First-principles data

r²SCAN+rVV10 predicts that In2Sr5P6 (#55) has an effective mass of holes in the c direction of 0.26 m_e and a mh* along b of 1.6 m_e. r²SCAN+rVV10 predicts that C2H3CuN4S (#14) has a mh* along b of 1.5 m_e, a hole mass 6° off the bc-plane normal of 2.8 m_e and a hole mass 6° off the c-axis of 4.1 m_e. r²SCAN+U gives PaMn2Rb3O8 (#5) a mh* along b of 1.5 m_e, a mh* (2° from a) of 2.6 m_e and a hole eff. mass (2° from ab-plane normal) of 25 m_e. r²SCAN+rVV10 gives W3MoTe2Se6 (P-6m2) an in-plane (ab) hole effective mass of 0.60 m_e.